DFT results

Compound; Symmetry; System; lab value; Theory; Remark; Result
chalcopyrite LiInTe2; No. 122; -; -; r2SCAN+rVV10; -; magnetic moment 0.0 μB/atom
Zr3In2N2; No. 166; (0001)-oriented surface; -; r2SCAN meta-GGA; -; work function 4.0 eV
Ca15Ge7Si2O32; No. 1; neutral germanium vacancy, in the germanium-rich limit; -; r2SCAN meta-GGA; -; formation energy 0.5 eV
ScZr2S; No. 86; -; -; r2SCAN meta-GGA; -; volume 19 Å³/atom
Ba2HfO4; No. 139; -; -; r2SCAN meta-GGA; -; formation energy -3.4 eV/atom
V3Pd22In7; No. 69; carbon in an interstitial position; -; r2SCAN meta-GGA; -; "binding energy of one added C atom 0.91 eV; volume that one added C atom takes up 5.0 Å³; change of the cell's net moment with one C atom added 3.34 μB"
BaLaInHfO6; No. 7; -; -; r2SCAN meta-GGA; -; bulk modulus 158 GPa
InHf2GeTe2; No. 194; -; -; r2SCAN meta-GGA; -; magnetic moment 0.0 μB/atom
Cu5Al5SiO12; No. 6; -; -; r2SCAN+U+rVV10; -; "shear modulus 69 GPa; Young's modulus 177 GPa"
ZrPtGe; No. 216; -; -; r2SCAN meta-GGA; -; formation energy -1.1 eV/atom
K2Au2TiTe4; No. 21; hydrogen in an interstitial position; -; the study of a defect (r2SCAN+rVV10, against HSE06's band edges); -; defect's formation energy in mid-gap, under the growth that favours it 1.81 eV
Tl4Cu3CdF12; No. 204; -; -; r2SCAN meta-GGA; -; "mean surface energy of the equilibrium shape 0.41 J/m²; share of the equilibrium shape on its main form of face 55 %; flatness of the equilibrium shape 1; elongation of the equilibrium shape 1; sphericity of the equilibrium shape 0.92; formation energy of a 5 nm particle -1.946 eV per atom"
SbAsO4; No. 11; scheme: MBD-FI, parts: layers; -; HSE06+MBD-FI (on r2SCAN+D4's structures); -; exfoliation energy in HSE06+MBD-FI 19.4 meV/Å²
Mg3Sc6Hf2Te16; No. 12; -; -; r2SCAN+rVV10; -; volume 29 Å³/atom
Bi4As3Te; No. 6; hydrogen in an interstitial position; -; r2SCAN+rVV10; in a cell of 16 atoms; "binding energy of one added H atom -0.70 eV; volume that one added H atom takes up 9.5 Å³"
Dy2Ru2Sn; Immm; (112) surface; -; r2SCAN meta-GGA; on (112), with the saddle 0.03 eV below the gas; barrier to splitting gaseous N2 in r2SCAN 0.00 eV
V5O12; No. 2; -; -; r2SCAN meta-GGA; -; "density 2.90 g/cm³; energy above competing phases 28 meV/atom; cohesive energy 5.86 eV/atom"
CsCdIn2As3; No. 131; -; -; HSE06 hybrid DFT; -; computed band gap 0.0 eV
Ta5Au4C3; No. 166; (0001)-oriented surface; -; RPBE; on the first side of (0001), next to Au; "barrier to splitting gaseous H2O in RPBE 1.67 eV; transition-state energy for splitting H2O in RPBE 1.67 eV; energy of H2O's fragments side by side in RPBE 1.34 eV"
BaLuAgSe3; Cmcm; -; -; r2SCAN meta-GGA; -; magnetic moment 0.0 μB/atom
ThCu4Zn; No. 186; -; -; r2SCAN meta-GGA; -; magnetic moment 0.0 μB/atom
Rb4Sn2Te7; No. 15; -; -; r2SCAN+rVV10; -; "shear modulus 6 GPa; Young's modulus 17 GPa"
Na6Mg7Pt16; No. 225; -; -; r2SCAN meta-GGA; -; formation energy -0.4 eV/atom
Mn2Au2OS3; No. 187; (10-11)-oriented surface; -; r2SCAN meta-GGA; -; surface energy 0.4 J/m2
WMo3C2; Pc; -; -; r2SCAN meta-GGA; -; volume 12 Å³/atom
Cs4TaAsS3; P1; -; -; HSE06+D3; -; volume 35 Å³/atom
Cu3AuI4; No. 215; -; -; r2SCAN+rVV10; -; formation energy -0.1 eV/atom
RbK2Pt8; No. 194; -; -; r2SCAN meta-GGA; -; formation energy -0.1 eV/atom
β-Ca2SiO4; P21/c; -; density 3.338 g/cm³ (β, larnite, X-ray density); r2SCAN meta-GGA; -; "density 3.34 g/cm³; energy above competing phases 15 meV/atom; cohesive energy 6.19 eV/atom"
ZnGeO3; No. 15; start: HSE06; -; G₀W₀@HSE06 with spin-orbit coupling; -; computed band gap 5.2 eV
ZnMnO2; No. 122; -; -; HSE06 hybrid DFT; -; "largest atomic moment 4.02 μB; magnetisation 0.00 T; lead of parallel spins over the best other order -113 meV per magnetic atom"
Fe6Ga2N; No. 225; -; -; r2SCAN meta-GGA; -; formation energy -0.1 eV/atom